Computed values

r²SCAN predicts that NaInSe2 [R-3m] (temperature: 300, carriers: electrons, doping: 19) has an n-type power factor anisotropy at 300 K (AMSET, best-axis peak over worst-axis value at the same doping) of 1.6, a peak n-type ZT at 300 K with an assumed lattice thermal conductivity of 0.42, a conduction-band deformation potential of 1.4 eV and a clamped-ion permittivity ε∞ used for AMSET transport calculations of 6.5. r²SCAN predicts that BaCdPF [P4/nmm] (temperature: 300, carriers: electrons, doping: 19) has an n-type power factor anisotropy at 300 K (AMSET, best-axis peak over worst-axis value at the same doping) of 13.8, a peak n-type ZT at 300 K with an assumed lattice thermal conductivity of 0.13, a conduction-band deformation potential of 3.2 eV, a clamped-ion permittivity ε∞ used for AMSET transport calculations of 6.5 and a total (electronic + ionic) dielectric constant passed to AMSET of 17.4. r²SCAN predicts that Cu2ZnGeTe2S2 [C2] (temperature: 300, carriers: electrons, doping: 19) has an n-type power factor anisotropy at 300 K (AMSET, best-axis peak over worst-axis value at the same doping) of 1.2, a peak n-type ZT at 300 K with an assumed lattice thermal conductivity of 0.23, a conduction-band deformation potential of 5.4 eV, a clamped-ion permittivity ε∞ used for AMSET transport calculations of 11.8 and a total (electronic + ionic) dielectric constant passed to AMSET of 14.3. r²SCAN gives calcite-type ScBO3 [R-3c] (temperature: 300, carriers: electrons, doping: 19) an n-type power factor anisotropy at 300 K (AMSET, best-axis peak over worst-axis value at the same doping) of 1.0, a peak n-type ZT at 300 K with an assumed lattice thermal conductivity of 0.40, a conduction-band deformation potential of 3.4 eV, a clamped-ion permittivity ε∞ used for AMSET transport calculations of 3.6, a total (electronic + ionic) dielectric constant passed to AMSET of 13.1 and an effective polar optical phonon energy ħω_po of 69 meV. r²SCAN gives BaZnO2 [P3121] (temperature: 300, carriers: electrons, doping: 19) an n-type power factor anisotropy at 300 K (AMSET, best-axis peak over worst-axis value at the same doping) of 1.1, a peak n-type ZT at 300 K with an assumed lattice thermal conductivity of 0.09, a conduction-band deformation potential of 3.1 eV and a clamped-ion permittivity ε∞ used for AMSET transport calculations of 3.9. r²SCAN predicts that the copper magnesium tin telluride Cu2MgSnTe4 [I-42m] (temperature: 300, carriers: electrons, doping: 19) has an n-type power factor anisotropy at 300 K (AMSET, best-axis peak over worst-axis value at the same doping) of 1.5, a peak n-type ZT at 300 K with an assumed lattice thermal conductivity of 0.38, a conduction-band deformation potential of 3.4 eV, a clamped-ion permittivity ε∞ used for AMSET transport calculations of 12.0 and a total (electronic + ionic) dielectric constant passed to AMSET of 13.8. AMSET without the carriers' screening of phonons (r²SCAN's bands fitted to HSE06's, with spin-orbit coupling) gives SbSiTe3 [R-3] an n-type power factor anisotropy at 300 K (AMSET, best-axis peak over worst-axis value at the same doping) of 6.7, a maximum n-type power factor along the best axis at 300 K (AMSET) of 6.1 μW/(cm K²), an AMSET n-type conductivity at 300 K for n = 10¹⁹ cm⁻³ of 380 S/cm and an AMSET-calculated mobility at 300 K for an electron concentration of 10¹⁹ cm⁻³ of 237 cm² V⁻¹ s⁻¹.